Calculated properties

Formula & Symmetry & System & Method & Remark & Result \\
\hline
(0001) surface of β-Si$_{3}$N$_{4}$ with OH and NH coverages of 6.0 and 6.0 nm⁻² & - & surface O atom (bonded to Si, and to Hf of the adsorbate; accepting an H bond from N; level with the adsorbate-free surface's top heavy atom) beside the adsorbed product of the step O-H* + Hf(NMe2)4 → O-Hf(NMe2)3* + HNMe2, adsorbed at an areal density of 0.67/nm² & PBEsol ΔSCF on r2SCAN+rVV10 geometries & its lab check passed, but had no case like this; the surface is metastable, as it has a lower form; the product may have lower forms & O 1s BE (vs. E$_{vac}$ of the adsorbate-free surface, one-point calibration to experiment) 536.38 eV \\
solid In(acac)(Me)2 & - & molecular crystal, space group P-1, 2 formula units per primitive cell & rev-vdW-DF2 & - & mass per unit volume 1.797 g/cm^3; lowest Γ-point optical phonon wavenumber 35 cm-1 \\
wet-etch step in which HF in water breaks the Ge-Si bond of the SiGe cluster model GeH$_{3}$-SiH$_{3}$ & - & adduct-free direct pathway, 1 M etchant, 3 added explicit waters & PBE0-D3(BJ)/SMD//B3LYP-D4 & this method missed its lab check & Gibbs energy change ΔG for forming the prereaction complex from the separated reactants at 25 °C 24.6 kJ mol⁻¹; activation free energy with respect to the isolated reactants at 25 °C (Ge–Si scission with Ge–F formation and H transfer) 168.1 kJ mol⁻¹; G(product complex) − G(separated reactants) at 25 °C 32.3 kJ mol⁻¹ \\
single Ru atom adsorbed on the Cu(100) surface at 1/4 ML S coverage & - & - & r2SCAN+rVV10 & functionals disagree on its spin; the added element's arrangement is assumed & shortest distance to an S atom at the most stable adsorption site 2.35 Å; Δz from the clean surface's topmost atom, at the most stable binding site 0.41 Å; Bader charge at the lowest-energy site 0.34 e; adatom local spin magnetic moment, magnitude, by Hirshfeld analysis at the energetically most favourable site 1.96 μ_B \\
hydroxylated monoclinic HfO2(-111), with 2.3 terminal OH and 2.3 bridging OH per nm² & - & surface O atom (bonded to 3 Hf, and to Hf of the adsorbate; 1.2 Å below the adsorbate-free surface's top heavy atom) beside the adsorbed product of the step O-H* + Hf(NEt2)4 → O-Hf(NEt2)3* + HNEt2, coverage 0.76 per nm² & PBEsol ΔSCF on r2SCAN+rVV10 geometries & its lab check passed, but had no case like this; the product may have lower forms & O 1s BE (vs. E$_{vac}$ of the adsorbate-free surface, one-point calibration to experiment) 535.18 eV; O 1s CLS relative to the substrate component -0.17 eV \\
Al$_{3}$Ni$_{5}$ & Cmmm & $\mathrm{Ni_{i}}$, near-⟨010⟩ Ni-Ni dumbbell on the Ni sublattice, a axis shorter than b & RPBE + dilute-defect thermodynamics & not checked against measurements & effective defect formation energy E$_{f}$,eff from the local Arrhenius slope of concentration at 300 °C, stoichiometric compound 3.35 eV; E$_{f}$^eff (300 °C, 0.2 at.% excess Al) 3.51 eV; E$_{f}$^eff (300 °C, 0.2 at.% excess Ni) 3.20 eV \\
gaseous SnH2(NMe2)2 & - & name: bis(dimethylamido)dihydridotin & binary-encounter-Bethe (BEB) theory on Hartree-Fock orbitals with an ωB97M-V threshold & not checked against measurements & total electron-impact ionization cross section at 8 eV 0.0174 Å²; total electron-impact ionization cross section at 10 eV 0.502 Å²; total electron-impact ionization cross section at 12 eV 1.17 Å²; total electron-impact ionization cross section at 15 eV 2.94 Å²; total electron-impact ionization cross section at 20 eV 7.26 Å²; total electron-impact ionization cross section at 30 eV 13.8 Å² \\
outward migration of oxygen at Ir(111) & - & surface coverage of 5.2 O atoms per nm², 3 per supercell, most weakly adsorbed atom going from its most favorable site no deeper than 2.15 Å to its most favorable surface site, the rest left on the surface & RPBE + harmonic transition-state theory on rescaled rev-vdW-DF2 geometries and vibrations & not checked against measurements; rough, as the saddle is mainly a motion of other atoms & log₁₀(k/s⁻¹) at 200 °C 10.8; log₁₀(k/s⁻¹) at 300 °C 11.3; log₁₀(k/s⁻¹) at 400 °C 11.6 \\
P at the Σ3 (111)[1-10] symmetric tilt grain boundary (coherent twin) in fcc Rh & - & substituting for Rh, 5.33 solute atoms per nm² & r2SCAN + Landauer transport & this method missed its lab check on pure metals' clean boundaries; may not be converged & impurity-induced excess boundary resistance (resistance × area) 0.256 fΩ m²; specific resistance 0.329 fΩ m²; ⟨R⟩, average electron reflection probability 42.2 %; Landauer conductance per unit area 1.282 ×10¹⁵ S/m² \\
amorphous InGaZnO4 of low density (5.24 g/cm³) & - & In atom (bonded to 6 O; 2.86 Å from the defect) at interstitial H (charge +1; as a hydroxyl; nearest metals Zn at 2.6 Å, Zn at 2.6 Å, In at 2.8 Å, In at 2.9 Å and Ga at 3.2 Å) & r2SCAN & such values missed their lab check, which had only other elements; a learned potential made the glass & ¹¹⁵In quadrupolar coupling constant C_Q 265 MHz; EFG asymmetry parameter η 0.46 \\
bare W(110) slab & - & MoCl5 adsorbed on a full inhibitor layer of diethyl sulfide (bound by Et2S → C2H5S* + C2H5*; 2.7 per nm²), less one molecule per cell,, 1.48 nm² surface unit cell, gas-phase pressure of 10 Pa & transition-state theory on r2SCAN+rVV10 & not checked against measurements; the inhibitors move aside, over an unknown barrier; with estimated vibrations & lg θ$_{eq}$ for molecular adsorption at 400 °C, with no reactions considered 0.0 \\
substitutional Al on the Hf site in the TiN(001)/m-HfO$_{2}$(010)/TiN(001) MIM stack, O-rich by 7.5 per nm² & - & monoclinic HfO$_{2}$ region, 3.4 Å away from the last atomic plane of the electrode at interface 1, bonded to 7×O, 9.4×10¹³ cm⁻² & LAK & one site in one model; the defect moves or rebonds away from this site; includes a wider rearrangement of the stack; another form of the defect shifts it differently; only its sign was checked against measurements & electron injection barrier shift (positive = EWF increase) 0.08 eV \\
polar orthorhombic (Pca21) HfO2 with Gd on 6.25% of the cation sites and Ta on 6.25% of the cation sites & - & stress-free, one quasi-random Hf28Gd2Ta2O64 cell, single domain, axis 1 the long one and 3 along the polarization as counted from fluorite & r2SCAN+rVV10 & not checked against measurements & piezoelectric tensor element e33 -1.48 C/m2; piezoelectric tensor element e31 -1.67 C/m2; piezoelectric tensor element e32 -1.48 C/m2; piezoelectric tensor element e15 -0.23 C/m2; piezoelectric tensor element e24 0.68 C/m2 \\
reaction Ru(EtCp)(dmpd)* → Ru(EtCp)* + dmpd* on Ru(10-11) & - & dmpd: 2,4-dimethylpentadienyl & r2SCAN+rVV10//rev-vdW-DF2 & the same calculation in rev-vdW-DF2 missed its lab check; the path may rise further; only an estimate, as no saddle converged & barrier height from the adsorbed reactant to the transition state 0.44 eV; energy of the activated complex relative to the reactant in the gas phase -1.85 eV \\
MgO & Fm-3m & C on Mg's site, charge -2, 2 unpaired electrons, C relaxed off the site, like an interstitial beside a vacancy, no free-carrier scattering, 1e20 defects/cm³, 300 K, relaxation-time approximation & PBEsol (partly with r2SCAN force constants) + T-matrix and Boltzmann transport & the same calculation in r2SCAN missed its lab check on dopants that give free carriers; the defect's scattering is probably a little low; leaves out scattering by the defect's spin or reorientation & phonon frequency at 50% cumulative lattice thermal conductivity 6.2 THz; phonon mean-free-path threshold below which 50% of heat conduction occurs 19 nm \\
an isolated pair of neutral B and Re atoms & - & lowest electronic state found, spin-unrestricted & scalar-relativistic Hartree-Fock & unlike r2SCAN's & net number of unpaired electrons at 0.7 Å 2; net number of unpaired electrons at 0.8 Å 2; net number of unpaired electrons at 1 Å 4; net number of unpaired electrons at 1.1 Å 4; net number of unpaired electrons at 1.6 Å 4 \\
single gas-phase pair of neutral He and Si atoms & - & state: lowest found, energy reference: free atoms & scalar-relativistic MP2 & not checked against measurements & interatomic potential at 0.25 Å 465.9 eV; interatomic potential at 0.3 Å 331.1 eV; interatomic potential at 0.35 Å 247.6 eV; interatomic potential at 0.4 Å 189.8 eV; interatomic potential at 0.45 Å 146.3 eV; interatomic potential at 0.5 Å 112.6 eV \\
GaN with 58.3% cation-site Sc doping in the layered-hexagonal (h-BN-type) phase, layers held planar & - & σ = 0, single SQS configuration, Sc$_{28}$Ga$_{20}$N$_{48}$ & HSE06 on r2SCAN+rVV10 geometries & not checked against measurements & relative energy with respect to the wurtzite phase 36.2 meV per formula unit \\
orthorhombic (Pca2_1) Hf$_{0.5}$Zr$_{0.5}$O$_{2}$(001) ferroelectric capacitor with Rh(110) electrodes at zero bias & - & 8 cation planes thick, ordered alloy, fcc Rh strained to fit the film, abrupt single-domain model, polarization counted from cubic fluorite, at the interface that the polarization points away from & r2SCAN+rVV10 & not checked against measurements & density of atomic contacts across the interface between film-side Hf and electrode-side Rh 7.6 per nm²; min. contact length (film Hf to electrode Rh) 3.00 Å; mean contact distance d(Hf_film–Rh_electrode) 3.36 Å \\
gas-phase reaction ZnCl(OPh) → ZnCl + OPh & - & - & PBE0-D3(BJ) & not checked against measurements & bond dissociation enthalpy, ΔH_298 269.9 kJ mol⁻¹; reaction entropy at a temperature of 298 K and a pressure of 1 bar 159 J/(mol K) \\
aqueous conversion of [As(OH)2(H2O)]⁺ (trigonal pyramidal, singlet) to [As(OH)2(H2O)2]⁺ (seesaw, singlet) & - & any H2O consumed or released counted as liquid water & ωB97M-V/SMD//B3LYP-D4 with 12 explicit outer waters and a learned potential's vibrations & not checked against measurements; unsure by about 10 kJ/mol & standard-state Gibbs free energy change (25 °C) 12.0 kJ mol⁻¹ \\
the gas-phase dissociative ionization e⁻ + Ge(OH)4 → Ge(OH)3⁺ + OH + 2 e⁻ & - & - & r2SCAN-D4//ωB97X-D3(BJ) & not checked against measurements & thermodynamic threshold (T = 0 K) 12.04 eV \\
non-crystalline In–Ga–Zn oxide with [In]:[Ga]:[Zn] = 4:1:1 & - & O atom (neighbours Zn at 2.01 Å (which has 4 O), In at 2.16 Å (6 O), In at 2.17 Å (7 O), In at 2.44 Å (6 O)), sample 4, generated by quenching, no defect introduced & r2SCAN ΔSCF & not checked against measurements; a learned potential made the glass & O 1s binding energy relative to the average for oxygen in the defect-free film -0.43 eV \\
rutile titanium dioxide & P4$_{2}$/mnm & $\mathrm{Ag_{Ti}}$, N↑ − N↓ equivalent to 0 μB at q = +1 and 1 μB at q = 0 & HSE06 & the same atoms are lower as another defect; depends on the cell's size; the host also self-traps holes; such energies were too low in their lab check & vertical photoionisation energy for hole release from charge state +1 1.60 eV \\
organosilicate glass (SiCOH) with CH3/Si = 2/3 (Si$_{27}$C$_{18}$O$_{45}$H$_{54}$ model) & - & reaction Si-CH3 + HF → Si-F + CH4 of one molecule with one Si-CH3 bond, TS at a single typical site (before reaction: bond length 1.83 Å, Si under attack with 3 O and 1 C neighbors, departing C with 3 H and 1 Si at 110°, 110° and 113° to the bond) & r2SCAN+rVV10 & the glass is a bond-switching model & net atomic charge on the attacked Si (Bader) 3.22 e; QTAIM charge of the leaving C atom -0.76 e; Bader charge of the fluorine from the molecule -0.79 e; net Bader charge on the transferring H 0.43 e \\
amorphous phase of Si$_{2}$N$_{2}$O & - & reaction Si-N + HBr → Si-Br + H-N of one molecule with one Si-N bond, attack at Si bearing 1 O and 3 N, one 1.76 Å bond chosen as representative, leaving N attached to 3 Si with its other bonds 134° and 139° from it & PBE0-D3(BJ) on r2SCAN+rVV10 geometries & a learned potential made the glass; the molecule splits at another bond first & theoretical Γ–Γ gap of the periodic cell in the product configuration 5.80 eV \\
Rh/Ru/Rh via interface, fcc Rh(111) on both sides, with 2 atomic planes of hcp Ru(0001) & - & layer sequence from the bottom, maximum strain of 0.4%, close-packed rows unrotated, leads aligned with each other & LAK + Landauer transport & the same calculation in r2SCAN missed its lab check on sharp joins of pure metals; an idealized interface & specific resistance 0.327 fΩ m²; ⟨R⟩, average electron reflection probability 42.1 %; Landauer conductance per unit area 1.287 ×10¹⁵ S/m² \\
dissociation of adsorbed H$_{2}$ into 2 adsorbed H atoms on Mo(110) at a Cl precoverage of 8.9 nm⁻² & - & slab cell with a surface area of 1.12 nm² & rev-vdW-DF2 & not checked against measurements; the layer rearranges into a higher form than its reference, and a lower one may exist & surface reaction energy ΔE, each adsorbate in its own cell -0.35 eV \\
rocksalt tantalum carbide & - & $\mathrm{H_{i}}$ migration, path: the lowest for long-range travel & RPBE & not checked against measurements & E$_{m}$ 0.34 eV; migration volume (positive if pressure raises the barrier) -0.9 Å³; strain derivative of the migration barrier for biaxial strain in the (001) plane (tensile positive) 28 meV/%; strain derivative of the migration barrier for uniaxial stress along [100] (tensile strain positive) 12 meV/% \\
gas-phase reaction e + ZnCl(OSiH$_{3}$) → Zn(OSiH$_{3}$) + Cl⁺ + 2e & - & - & r2SCAN-D4//ωB97X-D3(BJ) & not checked against measurements & thermodynamic threshold (T = 0 K) 17.45 eV \\
gas-phase ion-pair formation e⁻ + Zr(MeCp)Me → Zr(MeCp)⁺ + CH3⁻ + e⁻ & - & - & B2GP-PLYP-D3(BJ)//ωB97X-D3(BJ) & not checked against measurements & thermodynamic threshold (T = 0 K) 8.45 eV \\
Li and Ga co-doped wurtzite ZnO (8.33% and 8.33% of cation sites, respectively) & - & fully relaxed, one Zn$_{40}$Li$_{4}$Ga$_{4}$O$_{48}$ SQS, lowest unconstrained polarization switching pathway found for 48 f.u. & HSE06 on r2SCAN+rVV10 geometries & - & theoretical VBM–CBM gap (at the transition state) 2.53 eV \\